First-principles data

Mn2Pd5Ge (space group P4/mmm, tetragonal) by DFT-PBE → volume 15 Å³ per atom